First-principles data

We ran LDA on Ag$_2$BrCl in P4/mmm (remark: doubtful: it includes the strain energy of another functional's geometry) and found that its E$_{mix}$ (ref. AgBr and AgCl, both Fm$\bar{3}$m) is 8.850 meV per atom.

We ran HSE06 on Ag$_4$BrCl$_3$ in Pm$\bar{3}$m (remark: doubtful: it includes the strain energy of another functional's geometry) and found that its E$_{mix}$ (ref. AgBr and AgCl, both Fm$\bar{3}$m) is 3.782 meV per atom.